{"compound": "bond scission of adsorbed RhH(CO)4 that gives Rh(CO)4* and H* on rhodium (111)", "method": "harmonic transition-state theory on optB88-vdW//rev-vdW-DF2", "remark": "the same calculation in rev-vdW-DF2 missed its lab check on barriers; it probably has a faster way to split", "log10 of the reaction probability per collision from the gas (300 °C)": 0.0}
{"compound": "the reaction Mo(N(CH3)2)4* → Mo(CH3NCH2)(N(CH3)2)3* + H* on Mo(110) precovered with 9.1 CO per nm²", "system": "1.75 nm² cell", "method": "harmonic transition-state theory on RPBE//rev-vdW-DF2", "remark": "any barrier to entering the layer is left out; may be too fast, as any rise to the separated fragments isn't counted", "log10 of the reaction probability per collision from the gas (300 °C, if the layer doesn't block it)": -11.6}